Relaxed structures from a DFT study of interstitial H at the Σ5 (210)[001] symmetric tilt grain boundary in rock-salt TiN

They can include metastable forms and reference structures, such as a clean host or a free molecule. Learned potentials proposed many of the starting structures, and made any amorphous part.

A slab (HN104Ti104), relaxed in r2SCAN with the first 24 atoms held:
209
Lattice="8.4644 0 0 0 9.4634 0 0 0 37.59" pbc="T T F"
N 0.002 2.404 16.917
N 4.234 2.404 16.917
N 2.118 7.136 16.917
N 6.35 7.136 16.917
Ti 0.002 4.137 17.78
Ti 4.234 4.137 17.78
N 2.118 4.226 17.819
N 6.35 4.226 17.819
Ti 2.118 8.869 17.78
Ti 6.35 8.869 17.78
N 0.002 8.958 17.819
N 4.234 8.958 17.819
Ti 2.118 4.101 19.817
Ti 6.35 4.101 19.817
N 0.002 4.18 19.779
N 4.234 4.18 19.779
Ti 0.002 8.833 19.817
Ti 4.234 8.833 19.817
N 2.118 8.911 19.779
N 6.35 8.911 19.779
N 2.118 2.36 20.672
N 6.35 2.36 20.672
N 0.002 7.091 20.672
N 4.234 7.091 20.672
N 2.116 0.587 6.495
N 6.348 0.587 6.495
N -0.001 5.318 6.495
N 4.232 5.318 6.495
Ti 4.231 0.621 6.675
Ti 8.463 0.621 6.675
Ti 2.115 5.352 6.675
Ti 6.347 5.352 6.675
N 4.231 2.356 7.43
N 8.463 2.356 7.43
N 2.115 7.087 7.43
N 6.347 7.087 7.43
Ti 2.115 2.288 7.565
Ti 6.347 2.288 7.565
Ti 4.231 7.02 7.565
Ti 8.463 7.02 7.564
Ti 4.231 4.176 8.28
Ti 8.463 4.176 8.28
N 2.115 4.292 8.341
N 6.347 4.292 8.341
Ti 2.115 8.908 8.28
Ti 6.347 8.908 8.28
N 4.231 9.023 8.341
N 8.463 9.023 8.341
N 2.115 1.429 9.331
N 6.348 1.429 9.331
N -0.001 6.16 9.331
N 4.231 6.16 9.331
Ti 4.231 1.435 9.385
Ti 8.463 1.435 9.385
Ti 2.115 6.167 9.386
Ti 6.347 6.167 9.386
Ti 2.116 3.397 10.249
Ti 6.348 3.397 10.249
Ti -0.001 8.129 10.249
Ti 4.232 8.129 10.249
N -0.001 3.342 10.268
N 4.231 3.342 10.268
N 2.115 8.074 10.268
N 6.348 8.074 10.268
Ti 2.115 0.506 11.206
Ti 6.348 0.506 11.206
Ti -0.001 5.238 11.206
Ti 4.231 5.238 11.206
N -0.001 0.502 11.26
N 4.232 0.502 11.26
N 2.116 5.233 11.26
N 6.348 5.233 11.26
Ti 0 2.394 12.173
N 2.116 2.398 12.162
Ti 4.232 2.394 12.173
N 6.348 2.398 12.162
N 0 7.129 12.163
Ti 2.116 7.126 12.173
N 4.232 7.129 12.163
Ti 6.348 7.126 12.173
N 0 4.292 13.082
Ti 2.116 4.282 13.138
N 4.232 4.292 13.082
Ti 6.348 4.282 13.138
Ti 0 9.013 13.138
N 2.116 9.024 13.082
Ti 4.232 9.013 13.138
N 6.348 9.024 13.082
Ti 2.116 1.413 14.068
Ti 6.348 1.413 14.068
N 0 1.459 14.07
N 4.232 1.459 14.07
Ti 0 6.145 14.069
Ti 4.232 6.145 14.069
N 2.116 6.191 14.07
N 6.348 6.191 14.07
Ti 0.001 3.375 14.971
N 2.117 3.355 15.014
Ti 4.233 3.375 14.971
N 6.349 3.355 15.014
N 0.001 8.087 15.014
Ti 2.116 8.106 14.971
N 4.233 8.087 15.014
Ti 6.349 8.106 14.971
N 2.117 0.501 15.995
N 6.349 0.501 15.995
Ti 0.001 0.594 16.032
Ti 4.233 0.594 16.031
N 0.001 5.232 15.995
N 4.233 5.232 15.995
Ti 2.117 5.326 16.032
Ti 6.349 5.326 16.032
Ti 2.117 2.451 16.754
Ti 6.349 2.451 16.754
Ti 0.001 7.183 16.755
Ti 4.233 7.183 16.754
Ti 0.002 2.41 20.837
Ti 4.234 2.41 20.836
Ti 2.119 7.141 20.835
Ti 6.349 7.141 20.835
N 0.002 0.456 21.598
N 4.234 0.457 21.599
Ti 2.119 0.554 21.561
Ti 6.351 0.554 21.561
N 2.119 5.187 21.598
N 6.35 5.187 21.598
Ti 0.003 5.287 21.562
Ti 4.235 5.287 21.562
N 0.003 3.311 22.579
Ti 2.119 3.328 22.621
N 4.235 3.311 22.579
Ti 6.35 3.328 22.621
N 2.119 8.042 22.579
N 6.351 8.042 22.579
Ti 0.002 8.061 22.624
Ti 4.235 8.062 22.622
Ti 0.003 1.367 23.52
N 2.119 1.412 23.523
Ti 4.235 1.366 23.523
N 6.351 1.412 23.523
N 0.003 6.144 23.522
Ti 2.12 6.099 23.519
N 4.235 6.145 23.523
Ti 6.351 6.099 23.519
Ti 0.004 4.233 24.456
N 2.119 4.246 24.511
Ti 4.236 4.237 24.457
N 6.353 4.246 24.511
N 0.004 8.975 24.509
Ti 2.118 8.968 24.459
N 4.236 8.978 24.512
Ti 6.354 8.969 24.459
N 0.004 2.349 25.428
Ti 2.125 2.348 25.424
N 4.236 2.35 25.426
Ti 6.348 2.347 25.425
Ti 0.004 7.076 25.425
N 2.119 7.085 25.43
Ti 4.236 7.079 25.421
N 6.353 7.085 25.43
N 2.119 0.458 26.335
N 6.354 0.457 26.336
N 0.004 5.185 26.332
N 4.236 5.187 26.331
Ti 0.004 0.461 26.384
Ti 4.237 0.458 26.389
Ti 2.111 5.196 26.384
Ti 6.362 5.196 26.383
N 2.12 3.294 27.319
Ti 4.237 3.344 27.332
N 6.354 3.294 27.319
Ti 0.005 3.35 27.343
N 0.005 8.033 27.328
N 4.237 8.031 27.324
Ti 2.128 8.086 27.349
Ti 6.346 8.086 27.349
Ti 2.079 1.384 28.216
Ti 6.395 1.384 28.216
Ti 0.004 6.119 28.214
Ti 4.237 6.129 28.201
N 0.005 1.392 28.269
N 4.237 1.385 28.259
N 2.118 6.118 28.258
N 6.356 6.118 28.258
N 0.005 4.239 29.221
N 4.237 4.246 29.243
Ti 2.142 4.134 29.291
Ti 6.332 4.134 29.29
Ti 0.006 8.876 29.34
Ti 4.237 8.872 29.305
N 2.121 8.977 29.261
N 6.354 8.978 29.261
Ti 4.237 2.242 30.012
Ti 2.076 6.966 30.032
Ti 6.398 6.966 30.032
N 2.134 2.311 30.15
N 6.342 2.311 30.149
Ti 0.005 2.309 30.16
N 0.005 7.044 30.183
N 4.238 7.045 30.151
Ti 2.137 0.584 30.924
Ti 6.338 0.584 30.924
Ti 0.005 5.192 30.924
Ti 4.238 5.322 30.903
N 0.005 0.537 31.087
N 4.238 0.546 31.103
N 2.156 5.267 31.057
N 6.319 5.267 31.057
H 0.006 3.452 31.713

A slab (HN104Ti104), relaxed in r2SCAN with the first 24 atoms held:
209
Lattice="8.4644 0 0 0 9.4634 0 0 0 37.59" pbc="T T F"
N 0.002 2.404 16.917
N 4.234 2.404 16.917
N 2.118 7.136 16.917
N 6.35 7.136 16.917
Ti 0.002 4.137 17.78
Ti 4.234 4.137 17.78
N 2.118 4.226 17.819
N 6.35 4.226 17.819
Ti 2.118 8.869 17.78
Ti 6.35 8.869 17.78
N 0.002 8.958 17.819
N 4.234 8.958 17.819
Ti 2.118 4.101 19.817
Ti 6.35 4.101 19.817
N 0.002 4.18 19.779
N 4.234 4.18 19.779
Ti 0.002 8.833 19.817
Ti 4.234 8.833 19.817
N 2.118 8.911 19.779
N 6.35 8.911 19.779
N 2.118 2.36 20.672
N 6.35 2.36 20.672
N 0.002 7.091 20.672
N 4.234 7.091 20.672
H 2.121 0.017 5.491
N 2.117 0.554 6.363
N 6.35 0.583 6.481
N 4.238 5.322 6.491
N 8.463 5.322 6.491
Ti 4.344 0.616 6.684
Ti 8.358 0.617 6.684
Ti 2.118 5.36 6.666
Ti 6.351 5.359 6.675
N 4.237 2.36 7.423
N 8.463 2.36 7.424
N 2.118 7.107 7.4
N 6.35 7.094 7.434
Ti 2.118 2.293 7.539
Ti 6.349 2.309 7.588
Ti 0.002 7.023 7.559
Ti 4.233 7.023 7.557
Ti 0.003 4.174 8.273
Ti 4.233 4.174 8.273
N 2.118 4.272 8.325
N 6.35 4.298 8.345
Ti 2.118 8.9 8.337
Ti 6.35 8.904 8.326
N 0 9.024 8.347
N 4.236 9.024 8.347
N 2.118 1.428 9.302
N 6.35 1.434 9.346
N 0.003 6.161 9.328
N 4.232 6.161 9.328
Ti 0.006 1.439 9.383
Ti 4.229 1.439 9.383
Ti 2.118 6.18 9.372
Ti 6.35 6.168 9.386
Ti 2.118 3.381 10.245
N 0.003 3.342 10.265
N 4.233 3.342 10.265
Ti 6.35 3.397 10.256
N 2.118 8.063 10.276
Ti 4.239 8.126 10.251
N 6.35 8.068 10.281
Ti 8.461 8.126 10.251
Ti 2.118 0.511 11.188
Ti 6.349 0.507 11.211
Ti 0.006 5.234 11.202
N 2.118 5.23 11.249
Ti 4.229 5.234 11.202
N 0.003 0.502 11.259
N 4.233 0.502 11.259
N 6.35 5.233 11.26
Ti 0 2.394 12.174
N 2.118 2.398 12.159
Ti 4.236 2.395 12.174
N 6.35 2.399 12.165
N 0.001 7.128 12.162
Ti 2.118 7.131 12.167
N 4.235 7.128 12.162
Ti 6.35 7.124 12.175
N 0.003 4.292 13.081
Ti 2.118 4.279 13.139
N 4.233 4.292 13.081
Ti 6.35 4.283 13.139
Ti 0.005 9.013 13.14
N 2.118 9.024 13.078
Ti 4.231 9.013 13.14
N 6.35 9.024 13.084
Ti 2.118 1.412 14.064
Ti 6.35 1.414 14.069
N 0.001 1.46 14.069
N 4.234 1.459 14.069
Ti 0.004 6.144 14.067
Ti 4.232 6.144 14.067
N 2.118 6.191 14.065
N 6.35 6.191 14.069
Ti 0.002 3.374 14.97
N 2.118 3.355 15.013
Ti 4.232 3.374 14.97
N 6.35 3.355 15.014
N 0.002 8.087 15.013
Ti 2.117 8.105 14.974
N 4.234 8.087 15.013
Ti 6.35 8.106 14.971
N 2.117 0.501 15.992
N 6.35 0.5 15.995
Ti 0.003 0.594 16.03
Ti 4.233 0.594 16.03
N 0.002 5.232 15.995
N 4.234 5.232 15.995
Ti 2.118 5.327 16.03
Ti 6.35 5.326 16.03
Ti 2.118 2.451 16.753
Ti 6.35 2.451 16.755
Ti 0.002 7.184 16.753
Ti 4.233 7.184 16.753
Ti 0.002 2.411 20.836
Ti 4.234 2.41 20.836
Ti 2.118 7.142 20.836
Ti 6.35 7.142 20.836
N 0.002 0.456 21.598
N 4.234 0.456 21.598
Ti 2.118 0.554 21.562
Ti 6.35 0.555 21.562
N 2.118 5.188 21.598
N 6.35 5.188 21.598
Ti 0.002 5.286 21.563
Ti 4.234 5.286 21.563
N 0.002 3.31 22.579
Ti 2.118 3.328 22.622
N 4.234 3.31 22.579
Ti 6.35 3.328 22.622
N 2.118 8.042 22.579
N 6.35 8.042 22.579
Ti 0.002 8.06 22.622
Ti 4.234 8.06 22.622
Ti 0.002 1.366 23.521
N 2.118 1.413 23.523
Ti 4.234 1.366 23.521
N 6.35 1.413 23.523
N 0.002 6.144 23.523
Ti 2.118 6.098 23.522
N 4.234 6.144 23.523
Ti 6.35 6.098 23.522
Ti 0.002 4.235 24.455
N 2.118 4.246 24.511
Ti 4.234 4.235 24.455
N 6.351 4.246 24.511
N 0.002 8.977 24.511
Ti 2.118 8.967 24.455
N 4.234 8.977 24.511
Ti 6.351 8.967 24.455
Ti 2.118 2.347 25.42
Ti 6.351 2.347 25.42
N 0.002 2.351 25.429
N 4.234 2.351 25.429
Ti 0.002 7.079 25.42
N 2.118 7.083 25.429
Ti 4.234 7.079 25.42
N 6.35 7.083 25.43
N 2.118 0.454 26.333
N 6.35 0.454 26.333
N 0.002 5.186 26.333
N 4.234 5.186 26.333
Ti 0.002 0.459 26.387
Ti 4.234 0.459 26.387
Ti 2.118 5.191 26.387
Ti 6.35 5.191 26.387
Ti 0.003 3.35 27.344
N 2.118 3.295 27.325
Ti 4.235 3.35 27.344
N 6.351 3.295 27.325
N 0.002 8.027 27.325
N 4.234 8.027 27.325
Ti 2.119 8.082 27.344
Ti 6.351 8.082 27.344
Ti 2.119 1.387 28.207
Ti 6.351 1.387 28.207
Ti 0.002 6.119 28.207
Ti 4.235 6.119 28.207
N 0.003 1.381 28.262
N 4.235 1.381 28.262
N 2.119 6.113 28.262
N 6.351 6.113 28.262
Ti 2.119 4.128 29.313
Ti 6.351 4.128 29.313
N 0.003 4.244 29.252
N 4.235 4.244 29.252
Ti 0.003 8.86 29.313
Ti 4.235 8.86 29.313
N 2.119 8.976 29.252
N 6.351 8.976 29.252
Ti 0.003 2.24 30.028
Ti 4.235 2.24 30.028
Ti 2.119 6.972 30.028
Ti 6.351 6.972 30.028
N 2.119 2.308 30.163
N 6.351 2.308 30.163
N 0.003 7.039 30.163
N 4.235 7.039 30.163
Ti 2.119 0.573 30.918
Ti 6.351 0.573 30.918
Ti 0.003 5.304 30.918
Ti 4.235 5.304 30.918
N 0.003 0.539 31.098
N 4.235 0.539 31.098
N 2.119 5.27 31.098
N 6.351 5.27 31.098
